{"compound": "amorphous HfO2 with 6.7 OH per nm²", "system": "reaction AsH3 → AsH2* + H* (with the H going to the surface's O), 1.19 nm² cell", "method": "HSE06-D3(BJ)//r2SCAN+rVV10", "remark": "not checked against measurements; one patch of a glass that a learned potential made; other bonds change too", "reaction energy (from the separated reactants to the adsorbed products) [eV]": -0.11}
{"compound": "bare Cu(111)", "system": "reaction SiMe2(NMe2)2 → SiMe2(NMe2)* + NMe2* (SiMe2(NMe2)2 = bis(dimethylamino)dimethylsilane), 0.88 nm² cell", "method": "RPBE//r2SCAN+rVV10", "remark": "not checked against measurements", "reaction energy (from the separated reactants to the adsorbed products) [eV]": 2.32}
{"compound": "the reaction ScI2* → ScI* + I* on Al/Sc-terminated Al3Sc(111)", "method": "rev-vdW-DF2", "remark": "this method puts whole depositions too far uphill", "reaction energy (each species adsorbed separately) [eV]": 0.78}
{"compound": "reaction of adsorbed cyclo[C(CC)CHCHCHCHCH] with adsorbed O to adsorbed cyclo[C(CC)CCHCHCHCH] and OH on Ru(10-15)", "method": "rev-vdW-DF2", "remark": "not checked against measurements", "reaction energy (each species adsorbed separately) [eV]": 0.43}
{"compound": "GaN (0001) face covered with adsorbed hydrogen", "system": "reaction H* + H* → H2(g) (recombinative desorption) at two neighbouring top atoms (Ga-H and Ga-H), H-covered to 0.75 monolayer, 1.05 nm² periodic surface cell", "method": "HSE06-D3(BJ)//r2SCAN+rVV10", "remark": "not checked against measurements", "reaction energy (to the separated products) [eV]": 2.57, "reaction energy (to the adsorbed products, before desorption) [eV]": 2.33, "desorption energy of the gaseous product [eV]": 0.24}
{"compound": "clean Si(001)-2×1, strained by −3.0% in its plane, with its top layer of Sb", "system": "reaction 2 Sb (top layer) → Sb2(g) + a dimer vacancy (desorption of a group V dimer) at the two atoms of one dimer (bare Sb and bare Sb), 2.22 nm² cell", "method": "HSE06-D3(BJ)//r2SCAN+rVV10", "remark": "not checked against measurements; for the first to leave a perfect terrace", "reaction energy (to the separated products) [eV]": 4.65, "reaction energy (to the adsorbed products, before desorption) [eV]": 3.31, "desorption energy of the gaseous product [eV]": 1.34}
{"compound": "amorphous La2Si2O7", "system": "reaction Si-O + H2O → Si-OH + H-O of one molecule with one Si-O bond, at one 1.59 Å bond picked for a low transition state, with the attacked Si bonded to 4 O, and the leaving O to 1 Si and 2 La at angles of 105° and 141° to the bond", "method": "r2SCAN on r2SCAN+rVV10 geometries", "remark": "the same calculation in r2SCAN+rVV10 missed its lab check on reaction energies; a learned potential made the glass; other bonds change too; the search is unsure in glasses with a metal; the attacked bond doesn't fully break", "reaction energy (from the free gas and the empty glass, negative if favourable) [eV]": -0.16}
{"compound": "the reaction Co(iPr-amd)* → Co* + iPr-amd* on Si-terminated CoSi2(111)", "system": "iPr-amd: N,N'-diisopropylacetamidinate", "method": "RPBE//rev-vdW-DF2", "remark": "this method puts whole depositions too far uphill", "reaction energy (each species adsorbed separately) [eV]": 0.81}
{"compound": "non-crystalline SiO2 with 4.1 surface OH groups per square nanometer", "system": "reaction O-H* + Hf(NMe2)4 → O-Hf(NMe2)3* + HNMe2 (Hf(NMe2)4 = tetrakis(dimethylamido)hafnium) at a full inhibitor layer of 1,2,4-triazole (bound by triazole + OH* → C2H2N3* + H2O; 3.4 per nm²), less one molecule per cell,, 1.45 nm² surface unit cell", "method": "r2SCAN+rVV10", "remark": "not checked against measurements; one patch of a glass that a learned potential made; the slab has a lower form", "reaction energy (from the separated reactants to the adsorbed products) [eV]": -1.66, "reaction energy (from the separated reactants to the separated products) [eV]": -1.28}
{"compound": "reaction Ti(CH3CH(CH3)OH)(CH3CH(CH3)O)3(NH2)* → Ti(CH3CH(CH3)O)3(NH2)* + CH3CH(CH3)OH* on N/Ti-terminated TiN(100)", "method": "RPBE//rev-vdW-DF2", "remark": "this method puts whole depositions too far uphill", "reaction energy (each species adsorbed separately) [eV]": -0.32}
{"compound": "the reaction CH3C(O)CHCCH2* → CH3C(O)CHCCH* + H* on Al/Ir-terminated IrAl(110)", "method": "rev-vdW-DF2", "remark": "not checked against measurements", "reaction energy (each species adsorbed separately) [eV]": -0.59}
{"compound": "the reaction CHOH* → HCO* + H* on Ir(111)", "method": "r2SCAN+rVV10//rev-vdW-DF2", "remark": "not checked against measurements", "reaction energy (each species adsorbed separately) [eV]": -0.40}
{"compound": "surface reaction Ir(CH2CHCH2)(ads) + H(ads) → Ir(ads) + CH3CHCH2(ads) on Si-terminated IrSi(011) (b < a < c setting)", "method": "RPBE//rev-vdW-DF2", "remark": "this method puts whole depositions too far uphill", "reaction energy (each species adsorbed separately) [eV]": 1.01}
{"compound": "SiClN(CH3)2(ads) → SiN(CH3)2(ads) + Cl(ads) on Si-terminated Mo5Si3(110)", "method": "r2SCAN+rVV10//rev-vdW-DF2", "remark": "not checked against measurements", "reaction energy (each species adsorbed separately) [eV]": -0.58}
{"compound": "reaction MoCp(CO)2(NO)* + O* → MoCp(CO)(NO)* + CO2* on Mo(111)", "method": "r2SCAN+rVV10//rev-vdW-DF2", "remark": "this method puts whole depositions too far uphill", "reaction energy (each species adsorbed separately) [eV]": 0.37}
{"compound": "the reaction CHNH2* → CNH2* + H* on Si-terminated C54-TiSi2(111)", "method": "RPBE//rev-vdW-DF2", "remark": "not checked against measurements", "reaction energy (each species adsorbed separately) [eV]": 0.42}
{"compound": "reaction NiCp2* + H* → Ni(Cp)* + CpH* on Si-terminated NiSi2(111)", "method": "r2SCAN+rVV10//rev-vdW-DF2", "remark": "this method puts whole depositions too far uphill", "reaction energy (each species adsorbed separately) [eV]": -2.25}
{"compound": "amorphous Si3N4, surface groups: 4.3 NH2/nm² + 4.3 NH/nm²", "system": "reaction N-H* + SiMe2(C2H4CF3)(NMe2) → N-SiMe2(C2H4CF3)* + HNMe2 (SiMe2(C2H4CF3)(NMe2) = (dimethylamino)dimethyl(3,3,3-trifluoropropyl)silane), 1.16 nm² surface unit cell", "method": "HSE06-D3(BJ)//r2SCAN+rVV10", "remark": "not checked against measurements; its edge-sharing tetrahedra may be unusually reactive; one patch of a glass that a learned potential made; the slab has a lower form", "reaction energy (from the separated reactants to the adsorbed products) [eV]": -1.16, "reaction energy (from the separated reactants to the separated products) [eV]": -0.67, "desorption energy of the gaseous product [eV]": 0.49}
{"compound": "Si(100)-(2×1) passivated with one F per dimer atom (two per dimer)", "system": "etch step (*Si)2(*SiF)Si• + PF5(g) → (*Si)2(*SiF)SiF + PF4(g) (the dangling bond taking F from PF5), surface unit cell of 1.18 nm²", "method": "HSE06-D3(BJ)//r2SCAN+rVV10", "remark": "not checked against measurements", "reaction energy (from the separated reactants to the separated products) [eV]": -0.05}
{"compound": "dissociation of adsorbed CH3NHC into adsorbed CH2NHC and H on Ni(111)", "method": "r2SCAN+rVV10//rev-vdW-DF2", "remark": "not checked against measurements", "reaction energy (each species adsorbed separately) [eV]": 0.57}
{"compound": "reaction Rh(acac)* → Rh(CH3C(O)CC(CH3)O)* + H* on Al/Rh-terminated RhAl(110)", "system": "acac: acetylacetonate", "method": "RPBE//rev-vdW-DF2", "remark": "this method puts whole depositions too far uphill", "reaction energy (each species adsorbed separately) [eV]": -0.03}
{"compound": "the reaction SiBr2CH3* → CH3* + SiBr2* on Si-terminated tetragonal MoSi2(112)", "method": "optB88-vdW//rev-vdW-DF2", "remark": "not checked against measurements", "reaction energy (each species adsorbed separately) [eV]": -0.11}
{"compound": "adsorbate-free Si(001)-(2×1) strained biaxially by −3.0% in the surface plane", "system": "reaction Sn (second layer) + Si (top layer) → Sn (top layer) + Si (second layer) (direct exchange between the top two layers; the two bonded atoms swap places directly, with no adatom or vacancy to help), surface cell area 2.22 nm²", "method": "HSE06-D3(BJ)//r2SCAN+rVV10", "remark": "not checked against measurements", "reaction energy [eV]": -0.84}
{"compound": "H* + TiBr2* → HBr* + TiBr* on Al-terminated Al3Ti(110)", "method": "optB88-vdW//rev-vdW-DF2", "remark": "this method puts whole depositions too far uphill; the program warned about an electronic state", "reaction energy (each species adsorbed separately) [eV]": 2.03}